Computed values

| Crystal | Symmetry | Case | Theory | Remark | Result |
|---|---|---|---|---|---|
| Sn2TiSSe5 | P3m1 | - | rVV10 | - | ΔEf -0.58 eV atom⁻¹ |
| Zr4VGe3 | I4/mcm, #140 | - | PET-OMat-S (machine-learned potential) | without LO-TO splitting | highest phonon wavenumber at q = 0 (without LO–TO splitting) 275 cm-1 |
| K2CuAgHf2Te6 | Amm2, #38 | - | PBEsol | - | reflectance R at λ = 589 nm 40.53 %; refractive index n (λ = 589 nm) 3.270; k at 589 nm 1.939; k at 193 nm 2.047 |
| MnRh2Ni6 | C2/m, #12 | - | HSE06 | - | net magnetic moment μ 1.14 μB per atom |
| ordered GeSe0.5Te0.5 | Cm, #8 | - | HSE06 | doubtful: it includes the strain energy of another functional's geometry | ΔEf -0.10 eV atom⁻¹ |
| UCu2P2O10 | C2/m | +1% biaxial strain in the (010) plane | HSE06 | - | net magnetic moment μ 0.00 μB per atom |
| CH3Cl | Cmc21 | at 6 GPa | r2SCAN0 | - | theoretical band gap 8.14 eV |
| Ag5Al4 | I4/mmm, #139 | - | EAM (force field) | - | lowest optical phonon frequency at Γ (imaginary shown as negative) 88.22 cm-1 |
| Ca2BiI | P3m1, #156 | - | PET-OMat-S+D3(BJ) (machine-learned potential) | - | C11 40.15 GPa; C12 15.87 GPa; C13 16.97 GPa; C33 47.45 GPa; C44 -3.04 GPa |
| ordered TiReS1.5Te2.5 | P3m1, #156 | - | rVV10 | - | atomic volume 24.1 Å3/atom |
| AgGe2Te3 | C2/c, #15 | - | r²SCAN | - | density ρ 6.872 g/cm3; average nearest-neighbour interatomic distance 2.900 Å; lattice parameter a 7.235 Å; cell length b 12.49 Å; c-axis length 7.220 Å; lattice angle β of the conventional cell 109.7 degrees |
| Rb2SnH5F | I4mm, #107 | [100] axis strained uniaxially by +1.5% | DD-r2SCANH | - | absorption edge at α = 10 μm⁻¹ 7.002 eV; reflectance R at λ = 589 nm 5.346 %; refractive index n (λ = 589 nm) 1.601; k at 589 nm 0.000; refractive index n (λ = 193 nm) 1.911; k at 193 nm 0.065 |
| Ca3Ag2Sn | P4/mmm, #123 | cell parameters taken from Ca3Ag2Ga | HSE06 | - | electronic density of states near the Fermi level (within about 0.2 eV) 0.403 states/eV per atom |
| AlB3NP3 | Pm, #6 | - | MACE-MPA-0 (machine-learned potential) | - | lowest optical phonon frequency at Γ (imaginary shown as negative) 139.9 cm-1 |
| InGa3Al3As7 | R3m, #160 | (0001) biaxial strain, ε = -2.25% | HSE06 | - | atomic volume 22.9 Å3/atom |
| ordered LaAs0.8Sb0.2 | R-3m, #166 | - | PBEsol | - | atomic volume 29.5 Å3/atom |
| CoPdNi2Si4 | Pm | +3% biaxial strain in the (001) plane | rev-vdW-DF2 | - | electronic density of states near the Fermi level (within about 0.2 eV) 0.287 states/eV per atom |
| Rb2CoF6 | Fm-3m | -2.4% uniaxial strain along [001] | MACE-MPA-0 (machine-learned potential) | - | strain-induced change in total energy 1.081 meV atom⁻¹; tension-positive uniaxial stress -0.719 GPa |
| PbBeZn2S4 | P3m1 | - | r²SCAN | - | atomic volume 21.1 Å3/atom |
| Pd4Ni | R-3m, #166 | FM | BEEF-vdW | - | ΔEf 0.01 eV atom⁻¹ |
| CuGaOSe | P3m1, #156 | 2.5 GPa | MACE-MPA-0 (machine-learned potential) | - | atomic volume 16.7 Å3/atom |
| TiRu2Ni | I-4m2 | - | SevenNet-0 (machine-learned potential) | without LO-TO splitting | highest phonon wavenumber at q = 0 (without LO–TO splitting) 207 cm-1 |
| W4NiGaS8 | F-43m, #216 | - | vdW-DF | doubtful: it includes the strain energy of another functional's geometry | ΔEf -0.64 eV atom⁻¹ |
| SnSi8C | R3m | -2.4% uniaxial strain along [11-20] | PET-OMat-S (machine-learned potential) | - | strain-induced change in total energy 3.957 meV atom⁻¹; tension-positive uniaxial stress -2.620 GPa |